DFT results

the calcium mercury germanide CaHgGe (Pnma) was studied in r²SCAN, where its density of states within about 0.4 eV of the Fermi level equals 0.228 states/eV per atom and its energy relative to the P63/mmc structure equals 6.15 meV/atom.
Within rVV10, intermetallic Nb2VW3 (P4/mmm) is found to have a theoretical band gap of 0.00 eV.
Within r²SCAN, the potassium rhenium bromide KReBr6 (R-3) (-2% equibiaxial strain in (0001)) is found to have a strain normal to the (0001) plane of 1.564 %.
the platinum gallium germanide Pt6GaGe (I-42m) ((001)-plane biaxial strain: +1.6%, cell clamped out of plane) was studied in r²SCAN, where its mean distance to the nearest neighbour equals 2.582 Å, its shortest distance from Ge to its first shell of neighbours equals 2.499 Å and its longest distance from Ge to its first shell of neighbours equals 3.140 Å.